Computed values

Task: estimate the HSE06+BSE result for Cs3RbC4N4 in Fmm2.
Answer: binding energy E_bind of the lowest momentum-direct exciton 2.987 eV, photon energy of the first optically allowed exciton resonance 3.812 eV and BSE refractive index at 589 nm 1.582

Task: estimate the HSE06+BSE result for Ge1 Mg1 O3 in P21/m.
Answer: binding energy E_bind of the lowest momentum-direct exciton 0.836 eV, photon energy of the first optically allowed exciton resonance 4.196 eV and BSE refractive index at 589 nm 1.798
Measurements on Ge1 Mg1 O3 (phase not stated) find a refractive index of 1.741 (at 589 nm, least principal value).

Task: estimate the HSE06+BSE result for Ge1 O4 Ti1 in C2221.
Answer: binding energy E_bind of the lowest momentum-direct exciton 2.196 eV, photon energy of the first optically allowed exciton resonance 4.175 eV and BSE refractive index at 589 nm 1.773

Task: estimate the G0W0+BSE result for LiNbO3-type MgTiO3 in R3c.
Answer: binding energy E_bind of the lowest momentum-direct exciton 0.921 eV, photon energy of the first optically allowed exciton resonance 4.990 eV and BSE refractive index at 589 nm 2.222
In experiments on MgTiO3 (geikielite (hexagonal), R-3), the refractive index is 2.19 (mean index).

Q: What does HSE06+BSE give for Be1 O1 in P42/mnm?
A: The binding energy E_bind of the lowest momentum-direct exciton is 0.725 eV, the photon energy of the first optically allowed exciton resonance is 8.560 eV and the BSE refractive index at 589 nm is 1.741.
Experimentally, Be1 O1 (bromellite, P63mc) has a refractive index of 1.728 (single crystal, birefringent). Experimentally, Be1 O1 (wurtzite, P63mc) has an exciton binding energy of 175 meV.

Q: What does HSE06+BSE give for HfSiO4 in I41/amd (+0.5% uniaxial strain along [001])?
A: The binding energy E_bind of the lowest momentum-direct exciton is 1.022 eV, the photon energy of the first optically allowed exciton resonance is 6.595 eV and the BSE refractive index at 589 nm is 2.013.

Q: What does HSE06+BSE give for Mg3 O4 Zn1 in P3m1 (ε_biax = +1.5% in the (0001) plane)?
A: The binding energy E_bind of the lowest momentum-direct exciton is 0.649 eV, the photon energy of the first optically allowed exciton resonance is 3.178 eV and the BSE refractive index at 589 nm is 1.879.

Q: What does G0W0+BSE give for CsBrF2 in Pnnm (+1% biaxial strain in the (010) plane)?
A: The binding energy E_bind of the lowest momentum-direct exciton is 3.900 eV, the photon energy of the first optically allowed exciton resonance is 6.157 eV and the BSE refractive index at 589 nm is 1.513.

Q: What does HSE06+BSE give for Br3 F1 Na4 in Pm-3m?
A: The binding energy E_bind of the lowest momentum-direct exciton is 0.999 eV, the photon energy of the first optically allowed exciton resonance is 4.747 eV and the BSE refractive index at 589 nm is 1.786.

Q: What does HSE06+BSE give for Br1 Cl1 in Cmcm?
A: The binding energy E_bind of the lowest momentum-direct exciton is 1.635 eV and the photon energy of the first optically allowed exciton resonance is 2.664 eV.

Task: estimate the HSE06+BSE result for LiLa2NbO6 in P21/c (remark: doubtful).
Answer: binding energy E_bind of the lowest momentum-direct exciton 0.898 eV, photon energy of the first optically allowed exciton resonance 4.387 eV and BSE refractive index at 589 nm 2.245

Task: estimate the HSE06+BSE result for Al1 B2 N4 Sc1 in Pm.
Answer: binding energy E_bind of the lowest momentum-direct exciton 0.406 eV and BSE refractive index at 589 nm 2.437

Q: What does HSE06+BSE give for Ba1 Nb2 O8 Ti1 in P-3m1?
A: The binding energy E_bind of the lowest momentum-direct exciton is 0.939 eV and the BSE refractive index at 589 nm is 2.091.

Q: What does HSE06+BSE give for Al1 Ba2 Nb1 O6 in Fm-3m (uniaxially strained by +2% along [111])?
A: The binding energy E_bind of the lowest momentum-direct exciton is 0.761 eV and the BSE refractive index at 589 nm is 2.266.

Q: What does HSE06+BSE give for Ba1 La2 O6 Sn1 in R3 (uniaxially strained by +1.5% along [0001]) (remark: doubtful)?
A: The binding energy E_bind of the lowest momentum-direct exciton is 0.484 eV and the BSE refractive index at 589 nm is 2.072.

Task: estimate the HSE06+BSE result for tetragonal SrC2 in I4/mmm (ε_biax = -4.5% in the (001) plane).
Answer: binding energy E_bind of the lowest momentum-direct exciton 0.667 eV and BSE refractive index at 589 nm 2.069